Calculated properties

DFT-PBEsol predicts that Nb<sub>3</sub>Mo<sub>13</sub> (Amm2, #38) ((001) plane strained biaxially by -1.6%) has a mean atomic volume of 15.4 A^3/atom.

SevenNet-l3i5 (machine-learned potential) gives ordered Ta<sub>0.5</sub>Nb<sub>0.5</sub>W<sub>0.5</sub>Mo<sub>0.5</sub> (F-43m, #216) (+2.25% uniaxial deformation along [001]) a mean atomic volume of 17.1 A^3/atom.

vdW-DF3-opt2 predicts that barium platinate (P6<sub>3</sub>/mmc, #194) has a mean atomic volume of 15.3 A^3/atom.

PET-OMat-S+D3(BJ) (machine-learned potential) predicts that B<sub>2</sub>S<sub>2</sub>O<sub>9</sub> (C2, #5) (at 6 GPa) has a mean atomic volume of 9.6 A^3/atom.